{"formula": "Cs₃LaF₆ (cesium lanthanum fluoride)", "sg": "C2/m", "xc": "r²SCAN", "valence-band separation Ev1 − Ev2 [eV]": 0.01}
{"formula": "intermetallic La₆ZnIn₅", "sg": "Cmmm", "xc": "r²SCAN", "atomic volume [A^3/atom]": 30.4}
{"formula": "Dy3CuSiSe7", "sg": "P63", "xc": "r²SCAN shifted to the HSE06 gap", "long-wavelength refractive index": 2.77, "clamped-ion dielectric permittivity ε(∞)": 7.66, "optical constant n at 589 nm": 3.00, "birefringence in the long-wavelength limit": 0.070, "optical anisotropy Δn (589 nm)": 0.108, "photon energy at which the direct absorption coefficient reaches 1 μm⁻¹ [eV]": 2.89}
{"formula": "CsZn₄Sb₃O₁₂", "sg": "R3", "xc": "r²SCAN", "mean Bader atomic volume of cesium [Å^3]": 27.5, "mean Bader atomic volume of zinc [Å^3]": 10.2, "mean Bader atomic volume of antimony [Å^3]": 9.2, "mean Bader atomic volume of oxygen [Å^3]": 13.4}